Calculated properties

With PET-OMat-S (machine-learned potential), we obtain for ordered Cs0.5Rb0.5HCl2 (I422) a c44 of 4.57 GPa, a Hill-averaged Poisson ratio of 0.295, a polycrystalline P-wave velocity of 2.658 km/s, a shear sound speed (polycrystalline) of 1.433 km/s and an elastic Debye temperature θD of 153.3 K.
With r²SCAN+rVV10+SOC, we obtain for TlAt (001) (Fm-3m) (14.0-Å-thick slab) a computed bandgap of 1.44 eV.
Calculations on Nb3C2 (R-3c) with DFT-HSE06 (remark: doubtful: it includes the strain energy of another functional's geometry) yield a formation energy per atom of -0.69 eV atom⁻¹.
With DFT-PBEsol, we obtain for CaSbO4 (P-1) a bulk modulus K of 98 GPa.
Calculations on Rh4Cu2Ag3 (Immm) with DFT-r2SCAN yield a density of states within about 0.4 eV of the Fermi energy of 1.143 states/eV per atom and a mixing enthalpy with respect to I4/mmm Rh4Cu5 and I4/mmm Rh4Ag5 of 40.22 meV per atom.
Calculations on the (100) surface of LaAgOSe (P4/nmm) (4.1 Å film) with DFT-HSE06 yield an ionization potential of 4.96 eV.
With rVV10, we obtain for Sb on the Te site (SbTe) (next to 1 Ga and 2 In) in ordered In0.125Ga0.875Te0.25Se0.75 (P1) (on 1 of 4 sublattice sites) (remark: doubtful) a ΔE_sub of 0.95 eV.
With DFT-r2SCAN, we obtain for Pd substituting for Au in Nb6RhAu (Pm-3) (1 in 4) a ΔE_sub of -0.14 eV.
Calculations on Cu on the Pd site (CuPd) (site 5 of 5) in MnPd12Au3 (P4/mmm) (on 1 of 24 sublattice sites) with DFT-PBEsol (remark: doubtful) yield a net magnetic moment of the simulation cell (spin only) of 9.567 μ_B.
With DFT-HSE06, we obtain for Pb on the Au site (PbAu) in Rb2AgAuH6 (I4/mmm) (on 1 of 4 sublattice sites) (remark: doubtful) a computed maximum gap around the Fermi energy of 0.570 eV.
With DFT-r2SCAN, we obtain for NbMoN2 (Pmma) a density of states within about 0.4 eV of the Fermi energy of 0.416 states/eV per atom.
Calculations on SrCaHgAs2 (010) (Cmc21) (17.0-Å-thick slab) with DFT-r2SCAN yield a computed direct band gap of 0.497 eV.